formula	space group	functional	remark	atomic volume [Å^3/atom]
CrZrN2	P-6m2, no. 187	SevenNet-0 (machine-learned potential)	not the ground state	12.7